Within HSE, a rhombohedral BaPdAg2(10-10) slab [R-3m, no. 166] (8.0 Å film) (remark: doubtful: it includes the strain energy of another functional's geometry) is found to have a surface energy of 0.61 J/m2.
Within HSE, cubic WPt12 [Im-3, no. 204] (remark: doubtful: it includes the strain energy of another functional's geometry) is found to have a formation energy of -0.09 eV/atom.
WRuNi2 [P4/mmm] was studied in GGA-PBEsol, where its density of states within about 0.4 eV of the Fermi level equals 0.754 states/eV per atom.
monoclinic Hf2NiAs [P2_1/m, no. 11] was studied in HSE, where its calculated band gap equals 0.00 eV.
Magnesium-site bismuth in tetragonal MgCd2HgSe4 [I-42m, no. 121] (1 in 4) was studied in TASK, where its calculated widest gap near the Fermi level equals 1.600 eV and its calculated gap between filled and empty levels equals 0.000 eV.
rhombohedral Zr4CuC2N [R-3m, no. 166] was studied in DFT-LDA, where its density of states within about 0.4 eV of the Fermi level equals 0.524 states/eV per atom.
monoclinic Ag5Au2 [C2/m, no. 12] was studied in vdW-DF, where its density of states within about 0.4 eV of the Fermi level equals 0.245 states/eV per atom.
Within vdW-DF2, YPd3Au4 [I4/mmm] is found to have a density of states within about 0.2 eV of the Fermi level of 0.496 states/eV per atom.